Simulation summary

We ran phonons at Γ and the response to a field (r²SCAN+rVV10) on CdSb2 (P21/c) and found that its static permittivity entered in the AMSET transport calculation is 15.5 and its effective polar optical phonon energy is 11 meV.
We ran r²SCAN on Cs5KTi2O7 (P21) and found that its volumetric mass density is 4.33 g/cm^3, its signed distance to the hull of all other phases (positive above) is 2 meV per atom and its cohesion energy is 4.63 eV per atom.